- reactant complex (RC) of the oxidative addition Pt(CH3)2(CO)(g) + SiH2Cl2(g) → Pt(SiH2Cl)(CH3)2Cl(CO)(g), spin singlet: ωB97X-D3(BJ) Si-Cl distance (bond that the reaction breaks) 2.05 Å, Si-Cl Mayer bond order (bond that the reaction breaks) 1.17, Pt-Si distance (bond that the reaction forms) 2.31 Å, Pt-Si Mayer bond order (bond that the reaction forms) 0.76, Pt-Cl distance (bond that the reaction forms) 3.33 Å, Pt-Cl Mayer bond order (bond that the reaction forms) 0.04